Calculated properties

compound, symmetry, case, functional, remark, result
gallium monoarsenide (GaAs), -, "gold replacing gallium, M_tot = 2 μ_B at q = 0, M_tot = 1 μ_B at q = -1", r2SCAN, the spin is unsure; such values missed their lab check, "relaxation energy in charge state 0, from the equilibrium geometry of charge state -1 0.08 eV; Huang–Rhys factor for lattice relaxation after the charge-state change -1 → 0, evaluated in charge state 0 6.9; energy of the effective phonon mode at charge 0, 1D configuration coordinate for the 0/-1 transition 11 meV; relaxation energy in charge state -1, from the equilibrium geometry of charge state 0 0.09 eV; Huang–Rhys factor for lattice relaxation after the charge-state change 0 → -1, evaluated in charge state -1 7.2; energy of the effective phonon mode at charge -1, 1D configuration coordinate for the 0/-1 transition 11 meV"
"Si(111), with one H on each top Si atom", -, "etch step (*Si)3Si(OH) + H2O(g) + NH3(g) → (*Si)2Si(OH)2 + *SiH + NH3(g) (H2O breaking the Si-Si back bond, with NH3 as the proton's relay), 1.15 nm² cell", rev-vdW-DF2//r²SCAN+rVV10, r2SCAN+rVV10 missed its lab check on barriers; a higher saddle may lie on the way; the saddle covers only part of the step, intrinsic activation barrier (referenced to the adsorbed reactants) 2.05 eV; transition-state energy relative to the separated reactants 1.08 eV; reverse barrier from the adsorbed products 1.36 eV
reaction HCl* → Cl* + H* on Al-terminated Al3Ti(110) precovered with 11.4 Cl per nm², -, 1.4 nm² surface supercell, harmonic transition-state theory on RPBE//rev-vdW-DF2, "the surface itself rearranges; the layer rearranges into a lower form than its reference; an adsorbed state may be short-lived; the layer has a lower arrangement that the search missed; counts from the reactant's rearranged layer; the top may be too high, as its layer is in a higher form than the reactant's; may include a further rebuilding of the surface", "200 °C forward rate constant, log10(k/s⁻¹) 1.1; 300 °C forward rate constant, log10(k/s⁻¹) 2.8; 400 °C forward rate constant, log10(k/s⁻¹) 4.1; log10 of the reverse reaction rate per site in s⁻¹ at unit coverages and 300 °C 3.3"
initially adsorbate-free Ru(10-10) slab with O added at an areal density of 8.7 nm⁻², -, "recoil ejection of O from the surface, 6.022 eV O recoil perpendicular to and away from the surface, outermost site, 3 O–Ru surface bonds, cell area 0.92 nm², 0 K, one run", r²SCAN molecular dynamics, -, instantaneous restoring force experienced by O at time 6.59 fs 4.55 eV/Å; instantaneous restoring force experienced by O at time 14.89 fs 2.71 eV/Å; instantaneous restoring force experienced by O at time 25.74 fs 1.78 eV/Å; instantaneous restoring force experienced by O at time 39.44 fs 0.95 eV/Å; instantaneous restoring force experienced by O at time 61.82 fs 0.31 eV/Å
Rh(111) (clean), -, "band of the rock of CH3 bonded to two Rh (2 modes per cell) at the reacting site after the step OMe* → O* + CH3* (earlier: OMe is adsorbed alone), 1.0 nm² supercell", r²SCAN+rVV10, such values missed their lab check in r2SCAN+rVV10; the product may have lower forms, intensity-weighted mean harmonic frequency 655 cm^-1; harmonic frequency ω of the deuterated analog (D for H) 482 cm^-1
Si3H8* dissociation into SiH3SiHSiH3* and H* on Si-terminated NbSi2(10-12) with 6.5 preadsorbed Br atoms per nm², -, 1.53 nm² surface supercell, optB88-vdW//rev-vdW-DF2, "the same calculation in rev-vdW-DF2 missed its lab check on clean surfaces' barriers; the surface itself rearranges; an adsorbed state may be short-lived; the layer rearranges into a higher form than its reference, and a lower one may exist; the barrier may be far too high, as the top wasn't joined to the reactant; getting through the layer probably has a higher barrier; no saddle, as the path falls straight to the products", "activation energy along the proposed path, from the adsorbed reactant 1.29 eV"
amorphous In-Zn oxide (In:Zn = 1:3), -, "O atom (bonded to 1 In and 3 Zn; 2.94 Å from the defect) at an O vacancy with one H 3.4 Å away (charge -1; as H on metal; the missing O was bonded to 3 In and 1 Zn; the metals nearest to the vacant site are In at 1.7 Å, Zn at 2.0 Å, Zn at 2.2 Å, Zn at 2.7 Å and Zn at 3.0 Å)", r2SCAN, "such values missed their lab check; a learned potential made the glass; it may ionize in a larger cell; metals trap two of the electrons, and in HSE06 such forms are almost never as stable as charge +1", ¹⁷O quadrupolar coupling constant C_Q 4.09 MHz; quadrupolar asymmetry parameter η_Q 0.87
CH3O on O-precovered Mo(110) (10.7 O/nm²), -, 1.12 nm² surface supercell, rev-vdW-DF2, this method missed its lab check on clean surfaces; the layer rearranges into a lower form than its reference; the layer has a lower arrangement that the search missed, "E_form (ref. CH4(g), H2O(g), H2(g)) -0.67 eV; adsorption energy relative to that on the clean surface (positive = destabilized) -0.13 eV"
bare Ag(111), -, "ordered monolayer of the amine C4H11N (R-NH2 → RNH2*, R = butyl), 5.56 molecules per nm², 2 per cell", rev-vdW-DF2, not checked against measurements, surface work function prior to functionalisation 4.77 eV
otherwise H-covered diamond(110), -, "reaction C2H2(g) → C2H2* (addition to dangling bonds; one C atom bonds to the bare site) at a bare C atom, one C neighbour carrying H, 1.07 nm² slab cell", r²SCAN+rVV10, "its k-points omit Γ, so the gap may be too wide", energy of the slab's highest occupied state with respect to vacuum prior to reaction -3.57 eV; pre-reaction slab LUMO (vs. vacuum) -1.25 eV
Ti2CN, I41/amd, "interstitial Cd, an ordered alloy", optB86b-vdW on r²SCAN geometries, not checked against measurements; it pushes an atom of N off its site, Cd defect formation energy (reference: elemental bulk Cd) 11.56 eV
rock salt AlN with Fe on 16.7% of the cation sites, -, "stress-free, one quasi-random Al40Fe8N48 cell", r²SCAN+rVV10, an electronic state is unsure, effective coordination number of Al 6.0; mean bond distance of Al to its bonded neighbours 2.026 angstrom; effective coordination number of Fe 6.0; mean bond distance of Fe to its bonded neighbours 2.086 angstrom; effective coordination number of N 6.0; mean bond distance of N to its bonded neighbours 2.034 angstrom
isolated neutral La–Re atom pair, -, "lowest-energy electronic solution found, vs. two non-interacting atoms", scalar-relativistic CCSD(T), "not checked against measurements; lacks spin-orbit coupling, which matters here", energy relative to the separated atoms at R = 1.8 Å 2.830 eV; energy relative to the separated atoms at R = 2 Å -1.431 eV
Zr substituting for Ir at the Σ5 (310)[001] symmetric tilt grain boundary in CsCl-type IrAl, -, one solute atom per 0.85 nm², r2SCAN, not checked against measurements, "Rice-Wang embrittlement energy per solute atom, signed negative for embrittlers and positive for cohesion enhancers, solute at its lowest-energy site on either fracture surface -0.97 eV; areal change in separation energy caused by the solute, for the most favorable site on either fracture surface -0.18 J m⁻²; E_seg^FS (substitutional in bulk IrAl → lowest-energy site on either fracture surface, negative = bound) -3.80 eV"
non-crystalline In–Ga–Zn oxide with [In]:[Ga]:[Zn] = 2:1:3, -, "O atom (bonded to 1 In and 3 Zn; 2.79 Å from the defect) at interstitial H (charge -1; as H on metal; nearest metals Zn at 1.7 Å, Zn at 1.9 Å, Zn at 2.5 Å, Zn at 2.8 Å and Zn at 3.1 Å)", r2SCAN, such values missed their lab check; a learned potential made the glass; usually not the lowest form at this charge; includes a lasting rearrangement of the glass, ¹⁷O quadrupolar coupling constant C_Q 3.17 MHz; quadrupolar asymmetry parameter η_Q 0.43
α-quartz SiO2(0001) with a silanol number of 9.7 OH/nm² (all geminal), -, "etch step (*O)2SiF2 + ClF3(g) → (*O)SiF3 + *OClF2 (ClF3 breaking the Si-O back bond), 1.44 nm² supercell", transition-state theory on rev-vdW-DF2//r²SCAN+rVV10, r2SCAN+rVV10 missed its lab check on barriers; a lower path may exist, log base 10 of the number of barrier crossings per second per open site from the gas at 25 °C and 1 Torr -14.6; log base 10 of the number of barrier crossings per second per open site from the gas at 250 °C and 1 Torr -8.3; log base 10 of the number of barrier crossings per second per open site from the gas at 600 °C and 1 Torr -4.7; log₁₀[k(25 °C)/s⁻¹] for reaction from the adsorbed complex -12.9; log₁₀[k(250 °C)/s⁻¹] for reaction from the adsorbed complex -2.5; log₁₀[k(600 °C)/s⁻¹] for reaction from the adsorbed complex 3.0